DFT results

* Ga4In3Al5Te2Se10, 2D sheet: DFT-PBEsol E_mix (reference: In4Ga2TeSe5 and Al4Ga2TeSe5 sheets of the same type) -1.102 meV atom⁻¹